Crystal; Space group; Case; Functional; Remark; Result
Pt; Fm-3m; solute Cu on the (111) surface, (332) vicinal, no reconstruction, step B (close-packed, triangular microfacet), 12.8 Å terraces, 1 Cu/8.3 Å of step; PBEsol; not checked against measurements; "binding energy to the step (from its best terrace site to its best step site, positive if it gathers at steps) 0.22 eV; change in the step energy per length (on moving the Cu from the terrace to the step) -27 meV/Å; log10 of the ratio of its best step site's occupancy to its best terrace site's (dilute Boltzmann estimate at 25 °C) 3.7; log10 of the ratio of its best step site's occupancy to its best terrace site's (dilute Boltzmann estimate at 200 °C) 2.4; log10 of the ratio of its best step site's occupancy to its best terrace site's (dilute Boltzmann estimate at 400 °C) 1.7"
Cu; Fm-3m; adsorbed atomic H on the (100) surface, (9 -1 1) vicinal without reconstruction, 11.4 Å wide terraces separated by steps running along [011], H–H spacing 7.6 Å parallel to the steps; r²SCAN+rVV10 on rescaled PBEsol geometries; not checked against measurements; "binding energy to the step (from its best terrace site to its best step site, positive if it gathers at steps) 0.06 eV; change in the step energy per length (on moving the H from the terrace to the step) -8 meV/Å; log10 of the ratio of its best step site's occupancy to its best terrace site's (dilute Boltzmann estimate at 25 °C) 1.1; log10 of the ratio of its best step site's occupancy to its best terrace site's (dilute Boltzmann estimate at 200 °C) 0.7; log10 of the ratio of its best step site's occupancy to its best terrace site's (dilute Boltzmann estimate at 400 °C) 0.5"